Simulation summary

Calculations on HexSH adsorbed on bare θ-TaN(0001), ending in Ta (adsorbed as the whole molecule, 1.12 per square nanometre) with vdW-DF2 (remark: the surface is metastable, as it has a lower form; at best metastable, as a reacted form is lower in r2SCAN+rVV10) yield a shortest adsorbate–surface S–Ta distance of 2.54 Å.